{"formula": "the reaction TiH(NH2)F* → Ti(NH2)F* + H* on N/Ti-terminated TiN(100)", "xc": "r²SCAN+rVV10//rev-vdW-DF2", "remark": "the same calculation in rev-vdW-DF2 missed its lab check", "activation energy from the adsorbed reactant [eV]": 1.15}